DFT results

With DFT-HSE06, we obtain for neutral interstitial hydrogen (H_i) in AuBa2P [R-3m] (28-atom cell, from the pure elements) (remark: doubtful: it includes the strain energy of another functional's geometry) a ΔE_f of 0.08 eV. Calculations on Pb4CdS5 [I4/m] with TM yield a harmonic average of the effective mass of holes over crystal directions of 0.384 m_e. Calculations on the (100) surface of Ba2CrFO3 [P4/nmm] (7.9 Å film) with HISS yield a calculated energy band gap of 3.22 eV. With DFT-r2SCAN, we obtain for the (11-20) surface of CFFrO3Pb [P-6m2] (13.5 Å film) an ionisation energy of 5.65 eV. With DFT-r2SCAN, we obtain for a bismuth-for-selenium substitution (Bi_Se) in CrS5SeTa2 [Cm] (1 in 4) (remark: doubtful: it includes the strain energy of another functional's geometry) a substitutional energy of 1.84 eV. With BEEF-vdW, we obtain for La4PdPt3Si4 [C2] (remark: doubtful: it includes the strain energy of another functional's geometry) a ΔH_f of -1.07 eV atom⁻¹. Calculations on the (001) surface of Ag4Zr [Immm] (21.8 Å film) with r2SCAN+SOC (remark: doubtful: it includes the strain energy of another functional's geometry) yield a surface energy per unit area of 0.96 J m-2. With r2SCAN+D3(BJ)-ATM, we obtain for the neutral tin vacancy (V_Sn) (site 1 of 4) in Sn7Y3 [Cmmm] (30-atom cell) an average DOS within approximately ±0.4 eV of the Fermi level of 0.358 states/eV per atom.